First-principles data

| formula | symmetry | theory | result |
|---|---|---|---|
| orthorhombic MoCrSr4O8 | Cmmm | DFT (r2SCAN) | Cr–neighbour distance averaged over the 6 closest atoms 1.970 Å |
| triclinic Co3CrTe4Br4 | P1 | rVV10 | Cr–neighbour distance averaged over the 6 closest atoms 2.644 Å |
| RbMn4CrS8 | Cm | DFT-PBEsol | Cr–neighbour distance averaged over the 6 closest atoms 2.355 Å; Mn–neighbour distance averaged over the 6 closest atoms 2.321 Å |
| monoclinic CrCaF5 | C2/c | hybrid DFT (HSE06) | Cr–neighbour distance averaged over the 6 closest atoms 1.914 Å |